Calculated properties

monoclinic (P21/c) ZrO2 with Y on 6.25% of the cation sites, Gd on 6.25% of the cation sites and compensating vacancies on 3.12% of the O sites, stress-free, one quasi-random Zr28Y2Gd2O62 cell by r²SCAN+rVV10 => mean Born dynamical charge of Y 3.91 e, mean Born dynamical charge of Zr 5.23 e, mean Born dynamical charge of Gd 4.04 e, mean Born dynamical charge of O -2.62 e
CH₃C(CH)C(CH₂)(CH₃)O(ads) on Ru(0001) by rev-vdW-DF2 => Bader charge on the adsorbate (net) -1.11 e, Δφ on adsorption at 1.02 nm² per adsorbate -1.04 eV, highest harmonic wavenumber of the adsorbate 3023 cm^-1
gas-phase dissociative electron attachment e⁻ + Al(tBu)Cl2 → Al(tBu)Cl + Cl⁻ by CCSD(T)//ωB97X-D3(BJ) (remark: not checked against measurements) => reaction threshold energy from thermochemistry at 0 K 1.53 eV
the gas-phase abstraction Nb((CH3)3CN)(N(CH3)2)3 + H → Nb(CH3C(CH2)(CH3)N)(N(CH3)2)3 + H2 by ωB97M-V//ωB97X-D3(BJ) (remark: this method missed its lab check on transition metals' reaction enthalpies) => reaction enthalpy ΔHr (298 K) 3.0 kJ/mol, reaction Gibbs free energy (T = 100 °C, p = 1 bar) -12.9 kJ/mol, reaction Gibbs free energy (T = 200 °C, p = 1 bar) -17.2 kJ/mol, reaction Gibbs free energy (T = 300 °C, p = 1 bar) -21.5 kJ/mol, reaction Gibbs free energy (T = 400 °C, p = 1 bar) -25.9 kJ/mol